First-principles data

r²SCAN predicts that Pb₂ZrTiO₆ (P4mm) has a first-order pressure coefficient of the electronic gap of -0.2 meV/GPa, a theoretical volumetric deformation potential of the energy gap of 0.01 eV and a bulk modulus of 96.0 GPa. Experimentally, PbZr0.5Ti0.5O3 (alloy) has a bulk modulus of 76 GPa (ceramic, sample possibly porous).
r²SCAN gives Y₆Si₂C (P2₁/c) a Si-site V_zz of -1.99 ×10²¹ V/m², an electric field gradient asymmetry η at the silicon nucleus of 0.52, a C-site V_zz of -0.58 ×10²¹ V/m² and an electric field gradient asymmetry η at the carbon nucleus of 0.75.